r²SCAN shifted to the HSE06 gap gives BaBiZnF7 (P21/c) a direct absorption onset at α = 1 μm⁻¹ of 6.78 eV, a calculated absorption threshold measured from the band-gap energy of 0.07 eV, a direct absorption onset at α = 10 μm⁻¹ of 6.87 eV, a direct optical absorption coefficient α at λ = 589 nm of 0.00 per μm and a photovoltaic efficiency limit of a 0.5 μm film from direct optical transitions of 0.0 %.
r²SCAN shifted to the HSE06 gap predicts that yttrium fluoride (YF3) (P-3c1) has a direct absorption onset at α = 1 μm⁻¹ of 10.27 eV, a calculated absorption threshold measured from the band-gap energy of 0.25 eV, a direct absorption onset at α = 10 μm⁻¹ of 10.49 eV, a direct optical absorption coefficient α at λ = 589 nm of 0.00 per μm and a photovoltaic efficiency limit of a 0.5 μm film from direct optical transitions of 0.0 %.
r²SCAN shifted to the HSE06 gap gives Ca5Si2N6 (C2/c) a direct absorption onset at α = 1 μm⁻¹ of 3.54 eV, a calculated absorption threshold measured from the band-gap energy of 0.20 eV, a direct absorption onset at α = 10 μm⁻¹ of 4.24 eV, a direct optical absorption coefficient α at λ = 589 nm of 0.00 per μm and a photovoltaic efficiency limit of a 0.5 μm film from direct optical transitions of 1.0 %.
r²SCAN+U+rVV10 shifted to the HSE06 gap predicts that VF3·2H2O (P21/c) has a direct absorption onset at α = 1 μm⁻¹ of 5.23 eV, a calculated absorption threshold measured from the band-gap energy of 1.65 eV, a direct absorption onset at α = 10 μm⁻¹ of 6.44 eV, a direct optical absorption coefficient α at λ = 589 nm of 0.00 per μm and a photovoltaic efficiency limit of a 0.5 μm film from direct optical transitions of 0.1 %.
r²SCAN+rVV10 shifted to the HSE06 gap predicts that C13H13N3O (Pc) has a direct absorption onset at α = 1 μm⁻¹ of 3.94 eV, a calculated absorption threshold measured from the band-gap energy of 0.00 eV, a direct absorption onset at α = 10 μm⁻¹ of 3.96 eV, a direct optical absorption coefficient α at λ = 589 nm of 0.00 per μm and a photovoltaic efficiency limit of a 0.5 μm film from direct optical transitions of 0.1 %.
r²SCAN shifted to the HSE06 gap gives BaAc2PtO5 (P4/mbm) a direct absorption onset at α = 1 μm⁻¹ of 3.99 eV, a calculated absorption threshold measured from the band-gap energy of 0.38 eV, a direct absorption onset at α = 10 μm⁻¹ of 4.13 eV, a direct optical absorption coefficient α at λ = 589 nm of 0.00 per μm and a photovoltaic efficiency limit of a 0.5 μm film from direct optical transitions of 0.0 %.
r²SCAN+rVV10 shifted to the HSE06 gap predicts that Li2ScGaBr6 (R3) has a direct absorption onset at α = 1 μm⁻¹ of 3.34 eV, a calculated absorption threshold measured from the band-gap energy of 0.11 eV, a direct absorption onset at α = 10 μm⁻¹ of 3.36 eV, a direct optical absorption coefficient α at λ = 589 nm of 0.00 per μm and a photovoltaic efficiency limit of a 0.5 μm film from direct optical transitions of 1.9 %.
r²SCAN+rVV10 shifted to the HSE06 gap gives C5H3BrOS (P21/c) a direct absorption onset at α = 1 μm⁻¹ of 3.64 eV, a calculated absorption threshold measured from the band-gap energy of 0.18 eV, a direct absorption onset at α = 10 μm⁻¹ of 3.67 eV, a direct optical absorption coefficient α at λ = 589 nm of 0.00 per μm and a photovoltaic efficiency limit of a 0.5 μm film from direct optical transitions of 0.7 %.
r²SCAN+rVV10 shifted to the HSE06 gap predicts that NpBrClF (R3m) has a direct absorption onset at α = 1 μm⁻¹ of 3.54 eV, a calculated absorption threshold measured from the band-gap energy of 0.07 eV, a direct absorption onset at α = 10 μm⁻¹ of 3.58 eV, a direct optical absorption coefficient α at λ = 589 nm of 0.00 per μm and a photovoltaic efficiency limit of a 0.5 μm film from direct optical transitions of 1.1 %.
r²SCAN+rVV10 shifted to the HSE06 gap predicts that C4H4O2N2 (P-1) has a direct absorption onset at α = 1 μm⁻¹ of 3.58 eV, a calculated absorption threshold measured from the band-gap energy of 0.19 eV, a direct absorption onset at α = 10 μm⁻¹ of 3.88 eV, a direct optical absorption coefficient α at λ = 589 nm of 0.00 per μm and a photovoltaic efficiency limit of a 0.5 μm film from direct optical transitions of 0.9 %.
r²SCAN+U shifted to the HSE06 gap gives CaV(PO4)2 (C2/m) a direct absorption onset at α = 1 μm⁻¹ of 3.66 eV, a calculated absorption threshold measured from the band-gap energy of 0.52 eV, a direct absorption onset at α = 10 μm⁻¹ of 4.07 eV, a direct optical absorption coefficient α at λ = 589 nm of 0.00 per μm and a photovoltaic efficiency limit of a 0.5 μm film from direct optical transitions of 1.3 %.
r²SCAN+rVV10 shifted to the HSE06 gap gives K2Sn(SH)6 (R-3) a direct absorption onset at α = 1 μm⁻¹ of 3.24 eV, a calculated absorption threshold measured from the band-gap energy of 0.11 eV, a direct absorption onset at α = 10 μm⁻¹ of 4.10 eV, a direct optical absorption coefficient α at λ = 589 nm of 0.00 per μm and a photovoltaic efficiency limit of a 0.5 μm film from direct optical transitions of 2.4 %.
r²SCAN+rVV10 shifted to the HSE06 gap predicts that P5N5Br10 (P-1) has a direct absorption onset at α = 1 μm⁻¹ of 4.74 eV, a calculated absorption threshold measured from the band-gap energy of 0.15 eV, a direct absorption onset at α = 10 μm⁻¹ of 5.10 eV, a direct optical absorption coefficient α at λ = 589 nm of 0.00 per μm and a photovoltaic efficiency limit of a 0.5 μm film from direct optical transitions of 0.0 %.
r²SCAN+rVV10 shifted to the HSE06 gap gives CaGa2Br4 (C2/m) a direct absorption onset at α = 1 μm⁻¹ of 2.88 eV, a calculated absorption threshold measured from the band-gap energy of 0.01 eV, a direct absorption onset at α = 10 μm⁻¹ of 3.16 eV, a direct optical absorption coefficient α at λ = 589 nm of 0.00 per μm and a photovoltaic efficiency limit of a 0.5 μm film from direct optical transitions of 6.0 %.
r²SCAN shifted to the HSE06 gap gives InGeF7 (P21) a direct absorption onset at α = 1 μm⁻¹ of 5.92 eV, a calculated absorption threshold measured from the band-gap energy of 0.17 eV, a direct absorption onset at α = 10 μm⁻¹ of 7.26 eV, a direct optical absorption coefficient α at λ = 589 nm of 0.00 per μm and a photovoltaic efficiency limit of a 0.5 μm film from direct optical transitions of 0.0 %.
r²SCAN+U shifted to the HSE06 gap gives SrCaMnTiO6 (P21) a direct absorption onset at α = 1 μm⁻¹ of 3.19 eV, a calculated absorption threshold measured from the band-gap energy of 0.28 eV, a direct absorption onset at α = 10 μm⁻¹ of 3.46 eV, a direct optical absorption coefficient α at λ = 589 nm of 0.00 per μm and a photovoltaic efficiency limit of a 0.5 μm film from direct optical transitions of 2.9 %.
r²SCAN shifted to the HSE06 gap predicts that lanthanum phosphate (LaPO4) (Pnma) has a direct absorption onset at α = 1 μm⁻¹ of 6.91 eV, a calculated absorption threshold measured from the band-gap energy of 0.22 eV, a direct absorption onset at α = 10 μm⁻¹ of 7.16 eV, a direct optical absorption coefficient α at λ = 589 nm of 0.00 per μm and a photovoltaic efficiency limit of a 0.5 μm film from direct optical transitions of 0.0 %.
r²SCAN+rVV10 shifted to the HSE06 gap gives Cs2SiSe3 (C2/m) a direct absorption onset at α = 1 μm⁻¹ of 3.58 eV, a calculated absorption threshold measured from the band-gap energy of 0.42 eV, a direct absorption onset at α = 10 μm⁻¹ of 4.14 eV, a direct optical absorption coefficient α at λ = 589 nm of 0.00 per μm and a photovoltaic efficiency limit of a 0.5 μm film from direct optical transitions of 1.0 %.
r²SCAN+U+rVV10 shifted to the HSE06 gap predicts that RbMnBr2Cl (R-3m) has a direct absorption onset at α = 1 μm⁻¹ of 4.65 eV, a calculated absorption threshold measured from the band-gap energy of 0.01 eV, a direct absorption onset at α = 10 μm⁻¹ of 5.19 eV, a direct optical absorption coefficient α at λ = 589 nm of 0.00 per μm and a photovoltaic efficiency limit of a 0.5 μm film from direct optical transitions of 0.0 %.
r²SCAN shifted to the HSE06 gap gives CsHS2O7 (P-1) a direct absorption onset at α = 1 μm⁻¹ of 8.54 eV, a calculated absorption threshold measured from the band-gap energy of 1.04 eV, a direct absorption onset at α = 10 μm⁻¹ of 9.11 eV, a direct optical absorption coefficient α at λ = 589 nm of 0.00 per μm and a photovoltaic efficiency limit of a 0.5 μm film from direct optical transitions of 0.0 %.
r²SCAN shifted to the HSE06 gap predicts that BaTeO3 (P21) has a direct absorption onset at α = 1 μm⁻¹ of 5.09 eV, a calculated absorption threshold measured from the band-gap energy of 0.12 eV, a direct absorption onset at α = 10 μm⁻¹ of 5.17 eV, a direct optical absorption coefficient α at λ = 589 nm of 0.00 per μm and a photovoltaic efficiency limit of a 0.5 μm film from direct optical transitions of 0.0 %.
r²SCAN+rVV10 shifted to the HSE06 gap gives C8H12Cl2N4Zn (P-1) a direct absorption onset at α = 1 μm⁻¹ of 3.96 eV, a calculated absorption threshold measured from the band-gap energy of 0.42 eV, a direct absorption onset at α = 10 μm⁻¹ of 4.45 eV, a direct optical absorption coefficient α at λ = 589 nm of 0.00 per μm and a photovoltaic efficiency limit of a 0.5 μm film from direct optical transitions of 0.4 %.
r²SCAN+rVV10 shifted to the HSE06 gap gives C3H18ClLaNO13P3 (Cc) a direct absorption onset at α = 1 μm⁻¹ of 7.51 eV, a calculated absorption threshold measured from the band-gap energy of 0.14 eV, a direct absorption onset at α = 10 μm⁻¹ of 7.81 eV, a direct optical absorption coefficient α at λ = 589 nm of 0.00 per μm and a photovoltaic efficiency limit of a 0.5 μm film from direct optical transitions of 0.0 %.
r²SCAN shifted to the HSE06 gap with spin–orbit coupling gives GaI3 (P21/c) a direct absorption onset at α = 1 μm⁻¹ of 2.95 eV, a calculated absorption threshold measured from the band-gap energy of 0.11 eV, a direct absorption onset at α = 10 μm⁻¹ of 3.41 eV, a direct optical absorption coefficient α at λ = 589 nm of 0.00 per μm and a photovoltaic efficiency limit of a 0.5 μm film from direct optical transitions of 5.3 %.
r²SCAN shifted to the HSE06 gap predicts that PmDyO2Se (P21/m) (remark: 4f levels left out) has a direct absorption onset at α = 1 μm⁻¹ of 3.85 eV, a calculated absorption threshold measured from the band-gap energy of 0.30 eV, a direct absorption onset at α = 10 μm⁻¹ of 4.45 eV, a direct optical absorption coefficient α at λ = 589 nm of 0.00 per μm and a photovoltaic efficiency limit of a 0.5 μm film from direct optical transitions of 0.2 %.
r²SCAN shifted to the HSE06 gap predicts that BaCdBe2Cl8 (R-3) has a direct absorption onset at α = 1 μm⁻¹ of 5.71 eV, a calculated absorption threshold measured from the band-gap energy of 0.10 eV, a direct absorption onset at α = 10 μm⁻¹ of 5.88 eV, a direct optical absorption coefficient α at λ = 589 nm of 0.00 per μm and a photovoltaic efficiency limit of a 0.5 μm film from direct optical transitions of 0.0 %.
r²SCAN+rVV10 shifted to the HSE06 gap gives NaTlCl4 (I41/a) a direct absorption onset at α = 1 μm⁻¹ of 3.36 eV, a calculated absorption threshold measured from the band-gap energy of 0.02 eV, a direct absorption onset at α = 10 μm⁻¹ of 3.82 eV, a direct optical absorption coefficient α at λ = 589 nm of 0.00 per μm and a photovoltaic efficiency limit of a 0.5 μm film from direct optical transitions of 1.9 %.
r²SCAN+rVV10 shifted to the HSE06 gap gives C2H6Se2 (Fdd2) a direct absorption onset at α = 1 μm⁻¹ of 3.06 eV, a calculated absorption threshold measured from the band-gap energy of 0.00 eV, a direct absorption onset at α = 10 μm⁻¹ of 3.41 eV, a direct optical absorption coefficient α at λ = 589 nm of 0.00 per μm and a photovoltaic efficiency limit of a 0.5 μm film from direct optical transitions of 4.0 %.
r²SCAN+rVV10 shifted to the HSE06 gap gives urea (CH4ON2) a direct absorption onset at α = 1 μm⁻¹ of 7.03 eV, a calculated absorption threshold measured from the band-gap energy of 0.38 eV, a direct absorption onset at α = 10 μm⁻¹ of 7.38 eV, a direct optical absorption coefficient α at λ = 589 nm of 0.00 per μm and a photovoltaic efficiency limit of a 0.5 μm film from direct optical transitions of 0.0 %.
r²SCAN shifted to the HSE06 gap predicts that BiZn2O2(PO4) (Pnma) has a direct absorption onset at α = 1 μm⁻¹ of 4.71 eV, a calculated absorption threshold measured from the band-gap energy of 0.16 eV, a direct absorption onset at α = 10 μm⁻¹ of 5.93 eV, a direct optical absorption coefficient α at λ = 589 nm of 0.00 per μm and a photovoltaic efficiency limit of a 0.5 μm film from direct optical transitions of 0.0 %.
r²SCAN+rVV10 shifted to the HSE06 gap gives Tl2(C2H2O4)(C2O4) (P21/c) a direct absorption onset at α = 1 μm⁻¹ of 4.30 eV, a calculated absorption threshold measured from the band-gap energy of 0.19 eV, a direct absorption onset at α = 10 μm⁻¹ of 4.35 eV, a direct optical absorption coefficient α at λ = 589 nm of 0.00 per μm and a photovoltaic efficiency limit of a 0.5 μm film from direct optical transitions of 0.0 %.
r²SCAN+rVV10 shifted to the HSE06 gap predicts that C4H16Cl4CuN2O2 (C2/c) has a direct absorption onset at α = 1 μm⁻¹ of 3.15 eV, a calculated absorption threshold measured from the band-gap energy of 0.29 eV, a direct absorption onset at α = 10 μm⁻¹ of 4.04 eV, a direct optical absorption coefficient α at λ = 589 nm of 0.00 per μm and a photovoltaic efficiency limit of a 0.5 μm film from direct optical transitions of 2.2 %.